Simulation summary

Within transition-state theory on rev-vdW-DF2//r2SCAN+rVV10, MoO2Cl2 adsorbed on a full inhibitor layer of 3-hexyne (bound by hexyne + H* → C6H11*; 2.7 per nm²), less one molecule per cell, on amorphous TiO2 with 4.1 OH/nm² (1.46 nm² cell, gas at 10 Pa) (remark: not checked against measurements; one patch of a glass that a learned potential made; with estimated vibrations) is found to have a log₁₀ of the equilibrium fractional surface coverage of the undissociated molecule at 400 °C, reactions excluded of -8.0.
GeH4 adsorbed on Ge(100)-(2×1), with one Cl on each dimer atom (coverage 0.78 per nm², intact) was studied in HSE06-D3//r2SCAN+rVV10 (remark: not checked against measurements), where its electronic adsorption energy ΔE_ads, exothermic negative equals -0.19 eV.
Within r2SCAN+rVV10 with PBEsol's Born charges and ε∞, rutile TiO2 with 1 Al for Ti and 1 F for O in 8 formula units (lowest arrangement found, (001) film at 0% biaxial strain, space group Cm, the ideal rutile cell's axes a ≤ b, single domain at 0 K and fixed strain) (remark: this method missed its lab check; undoped rutile TiO2 comes out much too soft) is found to have an isotropic average of the static dielectric tensor of 90.4, a static dielectric constant perpendicular to the film of 117, a static dielectric constant ε0 in the a direction of 77.1, a zero-frequency dielectric constant for E ∥ b of 77.1 and a zero-frequency relative permittivity for E ∥ c of 117.
Within harmonic transition-state theory on r2SCAN+rVV10//rev-vdW-DF2, PF* + * → F* + P* on Al/Ir-terminated IrAl(110), with * a surface site (remark: the same calculation in rev-vdW-DF2 missed its lab check on barriers; the saddle has no imaginary mode on a rigid slab; the saddle is mainly another motion than the bond's breaking) is found to have a 300 °C reverse rate constant per site at unit coverages, log10(k/s⁻¹) of 12.0.
An O atom (bonded to 2 In and 1 Ga; 3.40 Å from the defect) at an O vacancy holding one H (charge +1; as H on metal; the missing O was bonded to 2 In and 2 Zn; nearest metals In at 1.9 Å, In at 2.4 Å, Zn at 2.8 Å, Zn at 2.8 Å and Zn at 3.0 Å) in amorphous InGaZnO4 (cooled at 270 K/ps) was studied in r2SCAN (remark: such values missed their lab check; a learned potential made the glass), where its ¹⁷O quadrupolar coupling constant C_Q equals 4.81 MHz and its quadrupolar asymmetry equals 0.48.
A surface Ru atom (bonded to 9 Ru, and to C of the adsorbate; level with the adsorbate-free surface's top heavy atom; one of 4 alike) beside reacted Pt(MeCp)Me3 (split into C2H6Pt (on Ru), C6H7 (on Ru) and CH3 (on Ru)) on bare (0001)-oriented ruthenium surface (coverage 0.99 per nm²) was studied in r2SCAN on r2SCAN+rVV10 geometries (remark: other products may be lower), where its Bader atomic charge q(Ru) in the electronic ground state equals 0.12 e, its q_Bader(Ru) with the core hole (hole charge included) equals -0.18 e and its range of initial-state Ru 3d5/2 core-level shifts among like atoms (max − min) equals 0.13 eV.
Within LDA, rutile TiO2 with 2 Ti replaced by La and 2 O by F in a supercell of 8 formula units (lowest arrangement found, stress-free, space group P1, the ideal rutile cell's axes a ≤ b) (remark: the same calculation in r2SCAN+rVV10 missed its lab check; the rutile cell is partly reconstructed; undoped rutile TiO2 comes out much too soft) is found to have a soft-mode wavenumber along a of 162 cm-1, a polar soft-mode frequency ωSM along b of 224 cm-1, a soft-mode frequency along the c axis of 128 cm-1, a relative weight of the soft mode in the phonon part of the permittivity (E ∥ a) of 0.07, a relative weight of the soft mode in the phonon part of the permittivity (E ∥ b) of 0.18 and a soft-mode fraction of the ionic dielectric tensor component ε_ion,cc of 0.11.
A surface Ru atom (bonded to 6 Al and 4 Ru, and to S of the adsorbate; 0.1 Å above the adsorbate-free surface's top heavy atom; one of 2 alike) beside reacted COS (split into CO (on Ru) and S (on Al and Ru)) on clean RuAl(110) surface (coverage 1.00 per nm²) was studied in r2SCAN on r2SCAN+rVV10 geometries (remark: other products may be lower), where its Bader atomic charge q(Ru) in the electronic ground state equals -1.37 e and its q_Bader(Ru) with the core hole (hole charge included) equals -1.31 e.
Within PBEsol ΔSCF on HSE06 geometries, an O atom (bonded to 1 H at 0.96 Å and 2 Hf at 2.05 to 2.25 Å; bonded to the added H; 0.3 Å into the monoclinic HfO2 from the interface) at an O vacancy with added 2 H (charge +2; 0.1 Å into the monoclinic HfO2 from the interface) in a stack of monoclinic HfO2(001) on amorphous SiO2 (remark: atoms' shifts narrowly missed their lab check; one small model of the interface) is found to have an O 1s binding energy shift with respect to the same atom without the defect of 2.87 eV, an O 1s core-level shift in the initial-state approximation, with respect to the same atom in the absence of the defect of 2.03 eV and a final-state (screening) contribution to the O 1s binding energy shift relative to the same atom in the defect-free structure of 0.84 eV.
the Kr + Ru system (two neutral atoms in free space) (lowest electronic state found, relative to the separate atoms) was studied in scalar-relativistic r2SCAN (remark: not checked against measurements), where its two-body interaction energy at 0.8 Å separation equals 477.9 eV, its two-body interaction energy at 0.9 Å separation equals 301.3 eV, its two-body interaction energy at 1 Å separation equals 190.0 eV, its two-body interaction energy at 1.1 Å separation equals 120.6 eV, its two-body interaction energy at 1.2 Å separation equals 77.26 eV and its two-body interaction energy at 1.3 Å separation equals 50.24 eV.
Within HSE06 on r2SCAN geometries, an O atom (bonded to 1 In, 2 Ga and 1 Zn; 3.68 Å from the defect) at interstitial H (charge +1; as a hydroxyl; nearest metals Ga at 2.3 Å, Zn at 2.7 Å, In at 2.7 Å, Ga at 2.9 Å and In at 2.9 Å) in amorphous indium gallium zinc oxide with an atomic ratio of In:Ga:Zn = 1:3:2 (remark: such values missed their lab check; a learned potential made the glass) is found to have a ¹⁷O quadrupolar coupling constant C_Q of -3.35 MHz.
Within HSE06 on r2SCAN geometries, an O atom (bonded to 1 In, 1 Ga and 1 Zn; 2.86 Å from the defect) at an O vacancy holding one H (charge -1; as H on metal; the missing O was bonded to 3 In; nearest metals In at 1.8 Å, In at 2.0 Å, In at 2.5 Å, Zn at 2.6 Å and In at 3.6 Å) in amorphous indium gallium zinc oxide with an atomic ratio of In:Ga:Zn = 3:1:1 (remark: such values missed their lab check; a learned potential made the glass; metals trap two of the electrons, and in HSE06 such forms are almost never as stable as charge +1) is found to have a ¹⁷O quadrupolar coupling constant C_Q of 5.14 MHz.
the gas-phase oxygen transfer Rh(acac)(CO) + N2O → RhO(acac)(CO) + N2 (acac: acetylacetonate) was studied in ωB97X-D3(BJ), where its Hirshfeld partial charge on the Rh atom of the first reactant equals 0.26 e, its separation between the N and O atoms of the second reactant's reacting bond equals 1.18 Å, its BO_Mayer(N–O) of the reacting bond in reactant 2 equals 1.74 and its Hirshfeld atomic charge of N at the reaction center in reactant 2 equals 0.22 e.
Within r2SCAN+rVV10, the reaction O-H* + Ru(PhEt)(Et-chd) → O-Ru(PhEt)(Et-chd·H)* (Ru(PhEt)(Et-chd) = (1-ethyl-1,4-cyclohexadiene)(ethylbenzene)ruthenium) at a full inhibitor layer of bis(dimethylamino)dimethylsilane (bound by SiMe2(NMe2)2 + H* → SiC4H12N* + C2H7N; 2.1 per nm²), less one molecule per cell, on amorphous SiO2 with 4.1 OH per nm² (1.45 nm² cell) (remark: a spectator ligand has slipped on or left its metal; one patch of a glass that a learned potential made; the reference layer relaxed to a lower form; the slab has a lower form) is found to have a r‡(H–C) for the reacting atoms of 1.41 Å, a r‡(Ru–O) for the reacting atoms of 2.35 Å, a r‡(O–H) for the reacting atoms of 1.33 Å and a r‡(Ru–C) for the reacting atoms of 2.17 Å.
Within r2SCAN+rVV10, CF2 adsorbed on bare Cu(100) (coverage 0.99 per nm², intact) is found to have a Q_Bader(adsorbate), net of -0.40 e and a change in work function on adsorption (ΔΦ) of 0.17 eV.
Within optB88-vdW//rev-vdW-DF2, heptascandium decachloride (space group C2/m) (remark: not checked against measurements; has imaginary modes; open d shells are described poorly without a U) is found to have a heat of formation of -1.96 eV atom⁻¹.